DFT results

Formula, Space group, System, Functional, Remark, Result, experiment
barium lanthanum silicide BaLaSi₂, Cmcm, (010) slab, r2SCAN meta-GGA, -, adsorption energy of the undissociated N₂ molecule with the r²SCAN meta-GGA -1.03 eV, -
Mn2Fe, I4/mmm, -, r2SCAN meta-GGA, -, G 40 GPa; Young's modulus E 106 GPa, -
CuB₁₁S₁₂O₅₄, P1, -, r2SCAN+rVV10, -, density 2.84 g/cm3; decomposition energy ΔE_d (compound minus competing phases) 27 meV per atom; cohesive energy per atom 5.09 eV atom⁻¹, -
Sm-Cu-Tl compound Sm₂Cu₂Tl, Cmmm, -, r2SCAN meta-GGA, -, formation energy per atom -0.35 eV atom⁻¹, -
Mn-Al compound MnAl₂, P4/mmm, (001) slab, r2SCAN meta-GGA, "on (001), nearest to Al", activation barrier E_a for dissociative adsorption of H₂(g) calculated with the r2SCAN functional 0.446 eV; r2SCAN saddle-point energy for H₂ dissociation 0.45 eV, -
hafnium molybdenum antimonide HfMoSb₄, Cm, (010) slab, the study of adsorption in HSE06+D4 (starting from r2SCAN+rVV10's structures), -, E_ads(H) from HSE06+D4 -1.35 eV, -
inverse spinel MgIn₂O₄, Imma, -, r2SCAN meta-GGA, -, ε_∞ 3.99; lowest optical phonon frequency at Γ 111 cm^-1; highest zone-centre phonon wavenumber with the longitudinal-optical (LO) correction 666 cm^-1, -
Ca₈Cr₇SbF₄₀, P1̄, -, r2SCAN+U, the magnetic order is undecided, maximum local moment m_max 2.38 Bohr magnetons; magnetisation μ_0M 0.04 T; ferromagnetic stabilization energy relative to the lowest competing magnetic order -1 meV per magnetic atom, -
aluminum nitride AlN, -, -, r2SCAN meta-GGA, -, formation energy per atom -1.64 eV atom⁻¹, "formation enthalpy -318 kJ/mol (hexagonal, 298 K)"
bismuth vanadium oxide Bi₂₄V₂O₄₁, P222, point defect S_V, "the study of a defect (r2SCAN, against HSE06's band edges)", -, "formation energy of the defect with the Fermi level at mid-gap, under growth conditions that favour it -0.34 eV", -
Bi₄Se₃S₃, Pmc2₁, anion: S, r2SCAN+rVV10, -, ΔE_hydrolysis (to H₂S) 0.32 eV per H₂O, -
GeRu₃O₈, Immm, -, GGA-PBEsol, -, V/N 10.1 Å3/atom, -
Ir-Al compound IrAl₃, P6₃/mmc, (101̄0) slab, r2SCAN meta-GGA, -, WF 3.73 eV, -
copper cadmium indium bromide CuCd₈In₁₅Br₃₂, Cm, (010) slab, r2SCAN meta-GGA, -, surface energy γ 0.15 J m⁻², -
Sr-Pd-Zn compound Sr₄Pd₅Zn₃, P6̄m2, compare: mixture, RPBE, -, volume V from the Hammer–Hansen–Nørskov functional (RPBE) 25.58 Å3/atom; RPBE enthalpy of formation ΔH_f at 0 K -0.558 eV atom⁻¹, -
Mg2IrSi, P63/mmc, -, DFT-LDA, -, bulk modulus B 123 GPa, -